Calculated properties

* a shorted capacitor of wurtzite Al0.86Sc0.14N (0001) between N-ended NbN(111) electrodes, 8 cation planes thick, ordered alloy with zigzag chains of the rarer cation, rock-salt NbN strained to fit the film, single domain, at the interface that the polarization points toward: r²SCAN+rVV10 (remark: not checked against measurements; an electrode reconstructed; an interface reacted) number of contacts per unit area between film Al and electrode Nb atoms 11.5 per nm², minimum Al(film)–Nb(electrode) interatomic distance d_min 3.06 Å, mean interfacial bond length between film Al and electrode Nb 3.25 Å, number of contacts per unit area between film Sc and electrode Nb atoms 4.9 per nm², minimum Sc(film)–Nb(electrode) interatomic distance d_min 3.26 Å, mean interfacial bond length between film Sc and electrode Nb 3.40 Å
* unpassivated Ge(111)-2×2 surface with germanium adatoms, neutral N atom on Ge's site, surface supercell of 1.66 nm²: r²SCAN+rVV10 average N bond length to host neighbours at a threefold surface-layer site 1.94 Å, average N–host bond length for N in the third atomic layer 2.07 Å, average N–host bond length for N in the sixth atomic layer 2.12 Å
* otherwise hydrogen-terminated Si(110) surface, band of the antisymmetric Ga-C stretch of CH3 bonded to Ga (one mode per cell) at the reacting site after the step Ga(CH3)3(g) → Ga(CH3)2* + CH3* (at two bonded surface atoms (bare Si and bare Si)), simulation cell of 1.3 nm²: r²SCAN+rVV10 (remark: not checked against measurements; the product may have lower forms) infrared intensity per cell for polarization perpendicular to the surface 0.1 km/mol
* a-In–Ga–Zn–O with cation ratio In:Ga:Zn = 2:1:3, O atom (bonded to 2 In and 2 Zn; 3.20 Å from the defect) at an O vacancy with one H 3.6 Å away (charge -1; as H on metal; the missing O was bonded to 1 In, 2 Ga and 1 Zn; the metals nearest to the vacant site are Ga at 1.3 Å, In at 1.7 Å, Zn at 2.7 Å, Ga at 3.1 Å and Zn at 3.3 Å): r2SCAN (remark: not checked against measurements; a learned potential made the glass; metals trap two of the electrons, and in HSE06 such forms are almost never as stable as charge +1; without the cell's charged background, about 0.2 eV higher per unit of positive charge; with the core hole its sign may differ) ΔEB(O 1s, initial state) with respect to the pristine-film O average 0.10 eV, initial-state O 1s core-level binding energy shift relative to the same atom in the defect-free structure -0.26 eV
* amorphous In-Ga-Zn oxide (In:Ga:Zn = 2:1:2), In atom (bonded to 5 O; 3.42 Å from the defect) at an O vacancy holding one H (charge +1; as H on metal; the missing O was bonded to 1 Ga and 3 Zn; nearest metals Zn at 2.0 Å, Zn at 2.2 Å, Ga at 2.3 Å, Zn at 2.7 Å and Zn at 3.3 Å): LAK on r²SCAN geometries (remark: such values missed their lab check, which had only other elements; a learned potential made the glass) ¹¹⁵In NQCC (C_Q) 157 MHz
* GaN (P63mc) with Al on 6.25% of the Ga sites (2.7×10²¹ cm⁻³), periodic array of neutral dopants, at the undoped r2SCAN lattice, no spin-orbit coupling: HSE06 on r²SCAN geometries (remark: not checked against measurements) free-carrier-to-dopant ratio n_free/N_dop (carriers in host bands) 0.00, calculated band gap of the pristine host 3.199 eV, calculated energy gap between the highest occupied and lowest unoccupied bands of the doped cell on the k-point mesh 3.288 eV
* hydroxylated anatase TiO2(001) with 4.7 terminal OH/nm², reaction O-H* + SiH3(NiPr2) → O-SiH3* + HNiPr2 (first ligand exchange), surface supercell of 1.28 nm²: r²SCAN+rVV10 (remark: this method missed its lab check on barriers; a barrierless path may exist; a higher saddle may lie on the way; the saddle covers only a later part of the step) activation energy from the start of the reaction path 0.07 eV, ETS relative to separated reactants -0.90 eV, max(Ej − Ei) over all states i and later states j of the reaction path, including the desorbed state 0.42 eV
* amorphous Ga-Zn oxide (Ga:Zn = 2:1), O atom (bonded to 3 Ga; 3.79 Å from the defect) at interstitial H (charge +1; as a hydroxyl; nearest metals Ga at 2.3 Å, Ga at 2.4 Å, Ga at 2.6 Å, Zn at 2.6 Å and Zn at 3.0 Å): LAK on r²SCAN geometries (remark: such values missed their lab check; a learned potential made the glass) ¹⁷O quadrupolar coupling constant C_Q 5.42 MHz
* RuO4 on bare wurtzite-structured ZnO(10-10), intact molecule, surface coverage 0.75 nm^-2: rev-vdW-DF2//r²SCAN+rVV10 (remark: not checked against measurements; the gap nearly closes, so it's sensitive to the cell and method) energy of adsorption, negative when adsorption is favorable -0.99 eV
* elementary step Si2H6* → SiH3SiH2* + H* on tetragonal MoSi2(112) (Si termination) with C6H6 pre-adsorbed at 1.8 per nm², A = 1.65 nm²: harmonic transition-state theory on RPBE//rev-vdW-DF2 (remark: an adsorbed state may be short-lived; DFT didn't follow the whole path) log10(k_rev/s⁻¹) at 300 °C, per site at unit coverages 2.6
* m-ZrO2, substitutional platinum impurity at the zirconium site, charge +2, spin 1, about C1 symmetry, nucleus: Pt with 6 O at 1.93 to 1.98 Å, part of the defect, 1.96 Å from the atom with the most spin: HSE06 (remark: a lower, rearranged state exists) integrated spin magnetization in the atom's Voronoi volume 0.541 electrons, integrated p spin density inside the atomic PAW sphere 0.001 electrons, atomic d spin population ρd (PAW sphere) 0.535 electrons
* amorphous In-Ga-Zn oxide (In:Ga:Zn = 4:1:1), O atom (bonded to 2 In and 1 Ga; 3.69 Å from the defect) at interstitial H (charge +1; as a hydroxyl; nearest metals Zn at 2.4 Å, Zn at 2.5 Å, In at 2.6 Å, Ga at 2.6 Å and Ga at 2.8 Å): LAK on r²SCAN geometries (remark: such values missed their lab check; a learned potential made the glass) ¹⁷O quadrupolar coupling constant C_Q 5.29 MHz
* amorphous InZnO_x (In/Zn = 1/5), Zn atom (bonded to 4 O; 3.45 Å from the defect) at an O vacancy holding two H (charge +2; as one H on metal and a hydroxyl; the missing O was bonded to 2 In and 2 Zn; nearest metals Zn at 1.9 Å, Zn at 1.9 Å, In at 2.6 Å, In at 2.9 Å and Zn at 3.3 Å): LAK on r²SCAN geometries (remark: such values missed their lab check; a learned potential made the glass; the sign means little, as η is near 1) ⁶⁷Zn C_Q 22.2 MHz
* Ru2Al3 in I4/mmm, interstitial P, under 1 bar of P2, if no compound forms: r2SCAN (remark: not checked against measurements) common logarithm of the equilibrium P-to-host atom ratio in solid solution at 100 °C -28.3, common logarithm of the equilibrium P-to-host atom ratio in solid solution at 400 °C -18.1, common logarithm of the equilibrium P-to-host atom ratio in solid solution at 800 °C -13.3
* β-Si3N4(0001) with 6.0 NH2 and 6.0 NH per nm², band of the symmetric N-H stretch of weakly hydrogen-bonded NH2 bonded to Hf and Si (the lower in wavenumber of 2 such; one mode per cell) at the reacting site after the step N-HfCl2(NH2)* + NH3 → N-HfCl(NH2)2* + HCl (earlier: HfCl4 binds at N-H and loses Cl as HCl, then NH3 replaces the grafted group's Cl with NH2, releasing HCl), 1.5 nm² cell: r²SCAN+rVV10 (remark: such values missed their lab check in r2SCAN+rVV10; the product may have lower forms; rough for a hydrogen-bonded group) Morse estimate of the anharmonic vibrational wave number 3220 cm^-1
* [Sn(C2H4NO2)(OH)5]²⁻ anion in water, octahedral, singlet, ligand bound by 1 amine N; ligand, in any protonation state: glycinate: B3LYP-D4/C-PCM with no outer waters harmonic frequency of the highest-energy normal mode 3804 cm^-1
* bare Ir(111), C atom (in a molecule with no bond to the surface; bonded to H, N and 2 C; one of 2 alike) of intact adsorbed SiH3(NiPr2), coverage 0.98 per nm²: r²SCAN on r²SCAN+rVV10 geometries (remark: at best metastable, as a reacted form is lower) C Bader charge (ground state) 0.41 e, net Bader charge of the core-ionized carbon atom, core-hole charge included -0.71 e, adsorbate's uptake of Bader electrons in response to core ionisation (overstates the charge transfer) 0.32
* Ga-doped wurtzite Zn0.67Mg0.33O with Ga on 4.17% of cation sites and charge-compensating vacancies on 2.08% of cation sites, no applied stress, one SQS realization with cell contents Zn29Mg16Ga2O48: PBEsol (remark: the same calculation in HSE06 missed its lab check) calculated band gap (counting any defect levels) 1.0 eV
* wurtzite GaN, complex formed by a substitutional manganese impurity at the gallium site and a substitutional tin impurity at the gallium site, charge +1, spin 2, about C1 symmetry, nucleus: Ga with 4 N at 1.94 to 1.95 Å, 3.18 Å from the atom with the most spin: HSE06 (remark: the isotropic part lacks core polarization) A_iso(⁶⁹Ga) 16.4 MHz, b(⁶⁹Ga) (axial hf term, A∥ = a + 2b) 1.22 MHz
* gas-phase EI fragmentation pathway La(NCO)3 + e⁻ → [La(NCO)2]⁺ + NCO + 2e⁻: B2GP-PLYP-D3(BJ)//ωB97X-D3(BJ) (remark: not checked against measurements) thermodynamic threshold energy at 0 K 11.08 eV
* Al(C2H5)3* → Al(C2H5)2* + C2H5* on Al-terminated Al3Ta(110) with 5.0 C2H5 nm⁻² preadsorbed, A = 1.4 nm²: r²SCAN+rVV10//rev-vdW-DF2 (remark: the same calculation in rev-vdW-DF2 missed its lab check on clean surfaces' barriers; the layer rearranges into a higher form than its reference, and a lower one may exist; no saddle, and the path may rise further) highest energy on the proposed pathway, relative to the vapour-phase reactant 0.99 eV
* an extra Ti atom in porous organosilicate glass (SiCOH) with two methyl groups to three Si, charge 0, mean over cells: r2SCAN (remark: the glass is a bond-switching model) atoms-in-molecules charge of Ti in the pre-migration state 1.73 e, initial-state total magnetic moment for migration 1.3 μ_B, dNN(Ti) in the initial state of migration 1.88 Å, deformation energy of the glass, initial site of the hop 10.42 eV
* α-Al2O3 in R-3c, substitutional phosphorus impurity at the aluminum site, q = -2, point group C3: RPBE at r²SCAN's lattice average distance between the defect P atom and 3 neighboring O atoms 1.929 Å
* CoCl2(10-14), reaction Co* + Cl* + Hdmae(g) → Co(dmae)* + HCl(g) (dmae = 2-dimethylaminoethoxide) at a top Co atom (originally bonded to 5 Cl), 1.49 nm² cell: rev-vdW-DF2//r²SCAN+rVV10 (remark: not checked against measurements) ligand uptake energy (negative = exothermic) -0.45 eV
* HfO2(001) (monoclinic, aminated, 3.8 bridging NH2 + 3.8 bridging OH per nm²), surface O atom (bonded to 2 Hf, and to Mo of the adsorbate; accepting an H bond from O; 0.4 Å below the adsorbate-free surface's top heavy atom) beside intact adsorbed MoO2Cl2, areal coverage of 0.95 per square nanometer: r²SCAN ΔSCF on r²SCAN+rVV10 geometries (remark: its lab check passed, but had no case like this; the surface is metastable, as it has a lower form) O 1s core ionization energy (relative to the vacuum level of the surface with no adsorbate, calibrated using one experimental peak) 535.32 eV, oxygen 1s core-electron binding energy shift (ΔCEBE) from the same level in the substrate 0.61 eV, initial-state contribution to the O 1s core-level shift relative to the substrate peak 0.62 eV, ΔBE_final(O 1s) vs. substrate peak -0.01 eV
* the reaction SiH3Cl* → SiH3* + Cl* on Si-terminated Mo3Si(110) precovered with 17.0 O per nm², 1.35 nm² cell: harmonic transition-state theory on RPBE//rev-vdW-DF2 (remark: the layer has a lower arrangement that the search missed; the barrier may be too high, as the path starts above the reactants' lowest state; the surface itself rearranges; counts from the reactant's rearranged layer; the top may be too high, as its layer is in a higher form than the reactant's; the search may have missed a lower arrangement of the layer; may include a further rebuilding of the surface) log10 γ (reaction probability per gas-phase collision with the surface, no blocking by the layer, 300 °C) -35.4
* NiCp(NO) adsorbed on Al/Ni-terminated NiAl(110) precovered with 4.3 C2H5 per nm², A = 0.94 nm²: rev-vdW-DF2 (remark: the layer rearranges into a higher form than its reference, and a lower one may exist) longest C-C bond length in the adsorbate 1.43 Å, internal Ni-N bond length of the adsorbate 1.85 Å, internal N-O bond length of the adsorbate 1.43 Å
* gaseous P(NEt2)2(OH), name: bis(diethylamino)(hydroxy)phosphine: binary-encounter-Bethe (BEB) theory on G0W0 levels//ωB97X-D3(BJ) (remark: not checked against measurements) 8 eV total electron ionisation (EI) cross-section 0.0865 Å², 10 eV total electron ionisation (EI) cross-section 0.759 Å², 12 eV total electron ionisation (EI) cross-section 1.75 Å², 15 eV total electron ionisation (EI) cross-section 5.06 Å², 20 eV total electron ionisation (EI) cross-section 12.6 Å², 30 eV total electron ionisation (EI) cross-section 23.7 Å²
* NbSi2 in P6222, Ga migration by the interstitial mechanism: RPBE on r²SCAN geometries (remark: not checked against measurements) diffusion barrier along [001] 0.60 eV, migration energy for three-dimensional diffusion 0.65 eV, formation energy of the highest transition state for Ga migration, referenced to bulk Ga 4.15 eV
* Si on Ga's site with added H near the interface of amorphous Al2O3 on β-Ga2O3(-201), 2.3 Å into the β-Ga2O3 from interface 1: HSE06 (remark: one site in one model; shallow levels aren't counted; its depth differs with its charge) stable charge across the gap of β-Ga2O3 2 e
* the gas-phase ion-pair formation e⁻ + FeI2(CO)2 → FeI(CO)2⁺ + I⁻ + e⁻: CCSD(T)//ωB97X-D3(BJ) (remark: not checked against measurements; a ground state's spin is unsure) thermodynamic threshold energy at 0 K 6.90 eV
* OH-terminated α-cristobalite SiO2(101) with 4.9 single Si-OH groups per nm², band of the symmetric C-H stretch of CH2 bonded to C and O (one mode per cell) at the reacting site after the step O-H* + SiMe3(OEt) → O-SiMe2(OEt)* + CH4, simulation cell of 1.6 nm²: r²SCAN+rVV10 (remark: the product may have lower forms) avg. bond length (stretching bonds) 1.097 Å, Cartesian force constant of the bonded pair projected onto the bond axis 28.7 eV/Å²